DFT results

## CuAc₂CsSeS₃ (space group Cmcm)
hybrid DFT (HSE06) results
calculated energy gap: 2.3 eV